compound & case & functional & remark & result \\
\hline
a 3-layer stack of α-In2Se3-type Ga2Se3 (fourfold side down) in AbBcA BaAcB AbBcA stacking & sites lettered from the bottom, anions in capitals & optB86b-vdW & not checked against measurements; rough, as the gap is nearly or fully closed & electrostatic potential jump from the vacuum below to the vacuum above -2141.6 mV; vertical 2D polarization (up is positive) -18.962 pC/m \\
BP–MoSSe bilayer in AbA Ac stacking, with BP on the Se face of MoSSe (S-Mo-Se from the bottom) & sites lettered from the bottom, anions in capitals, strained to a common lattice & HSE06-D3(BJ) on r²SCAN+rVV10 geometries & not checked against measurements & electrostatic potential jump from the vacuum below to the vacuum above 861.8 mV \\
parallel bilayer MgBr$_{2}$/HfSe$_{2}$ with MgBr$_{2}$ uppermost, stacked AbC CaB & sites lettered from the bottom, anions in capitals, strained to a common lattice & HSE06-D3(BJ) on r²SCAN+rVV10 geometries & not checked against measurements & electrostatic potential jump from the vacuum below to the vacuum above 68.5 mV \\
antiparallel bilayer of CdI2-type ZnBr2 on GaSe midway between AbbA BaC and AbbA CbA stacking & sites lettered from the bottom, anions in capitals, strained to a common lattice & HSE06-D3(BJ) on r²SCAN+rVV10 geometries & not checked against measurements & electrostatic potential jump from the vacuum below to the vacuum above 63.1 mV \\
a parallel bilayer of WSi2N4 in AbBcBbA BcCaCcB stacking & at -4% biaxial strain, sites lettered from the bottom, anions in capitals & HSE06-D3(BJ) on r²SCAN+rVV10 geometries & not checked against measurements & electrostatic potential jump from the vacuum below to the vacuum above 80.8 mV \\
5-layer stack of H-MoTe2 in AbA BcB CaC AbA CaC stacking & sites lettered from the bottom, anions in capitals & HSE06-D3(BJ) on r²SCAN+rVV10 geometries & not checked against measurements & electrostatic potential jump from the vacuum below to the vacuum above -107.6 mV; vertical 2D polarization (up is positive) -0.953 pC/m \\
bilayer of GaSe-type Ga2SSe (S-Ga-Ga-Se from the bottom) on SnS2 in AbC AccA stacking & sites lettered from the bottom, anions in capitals, strained to a common lattice & optB86b-vdW & not checked against measurements & electrostatic potential jump from the vacuum below to the vacuum above 325.2 mV; interlayer shear mode (SM) frequency for rigid layers 16.6 cm⁻¹; interlayer breathing mode frequency in the rigid-layer approximation 30.4 cm⁻¹ \\
two GaSe-type Ga$_{2}$SeTe layers, Se-Ga-Ga-Te (from the bottom) on Te-Ga-Ga-Se (from the bottom), AbbA BccB stacked & sites lettered from the bottom, anions in capitals & rev-vdW-DF2 in Quantum ESPRESSO on VASP's geometries & not checked against measurements; a Janus layer's step is sensitive to this code's pseudopotentials & electrostatic potential jump from the vacuum below to the vacuum above -13.1 mV \\
a bilayer of HfSSe (S-Hf-Se from the bottom) on ZrS2 in AbC CbA stacking & sites lettered from the bottom, anions in capitals, strained to a common lattice & HSE06-D3(BJ) on r²SCAN+rVV10 geometries & not checked against measurements & electrostatic potential jump from the vacuum below to the vacuum above -19.8 mV \\
a bilayer of GaSe-type Ga2SeTe (Te-Ga-Ga-Se from the bottom) on SnSe2 midway between AbC AbbA and AbC BccB stacking & sites lettered from the bottom, anions in capitals, strained to a common lattice & optB86b-vdW & not checked against measurements; rough, as the gap is nearly or fully closed & electrostatic potential jump from the vacuum below to the vacuum above 111.0 mV \\
bilayer of GaSe-type Ga2SSe (Se-Ga-Ga-S from the bottom) on PtSe2 in AbC BaaB stacking & sites lettered from the bottom, anions in capitals, strained to a common lattice & HSE06-D3(BJ) on r²SCAN+rVV10 geometries & not checked against measurements; rough at this method's coarser settings & electrostatic potential jump from the vacuum below to the vacuum above -136.5 mV \\
bilayer of MoSiGeN4 (N-Si-N-Mo-N-Ge-N from the bottom) on MoSi2N4 in AbBcBbA BcCaCcB stacking & sites lettered from the bottom, anions in capitals, strained to a common lattice & HSE06-D3(BJ) on r²SCAN+rVV10 geometries & not checked against measurements & electrostatic potential jump from the vacuum below to the vacuum above -448.3 mV \\
PtSSe (S-Pt-Se from the bottom) on HfS$_{2}$ bilayer with the top layer displaced halfway from the AbC AcB toward the AbC BaC stacking & sites lettered from the bottom, anions in capitals, strained to a common lattice & HSE06-D3(BJ) on r²SCAN+rVV10 geometries & not checked against measurements & electrostatic potential jump from the vacuum below to the vacuum above 696.9 mV \\
antiparallel bilayer of H-WTe2 on SnS2 in AbC AcA stacking & sites lettered from the bottom, anions in capitals, strained to a common lattice & optB86b-vdW & not checked against measurements; rough, as the gap is nearly or fully closed & electrostatic potential jump from the vacuum below to the vacuum above 333.8 mV; interlayer shear mode (SM) frequency for rigid layers 19.7 cm⁻¹; interlayer breathing mode frequency in the rigid-layer approximation 29.7 cm⁻¹ \\
a bilayer of SnSSe (Se-Sn-S from the bottom) on ZrSe2 midway between AbC AbC and AbC BcA stacking & sites lettered from the bottom, anions in capitals, strained to a common lattice & rev-vdW-DF2 & not checked against measurements & electrostatic potential jump from the vacuum below to the vacuum above -334.6 mV \\
ZrSSe (S-Zr-Se from the bottom) on PtSe$_{2}$ bilayer with the top layer displaced halfway from the AbC AcB toward the AbC BaC stacking & sites lettered from the bottom, anions in capitals, strained to a common lattice & rev-vdW-DF2 & not checked against measurements & electrostatic potential jump from the vacuum below to the vacuum above -24.5 mV \\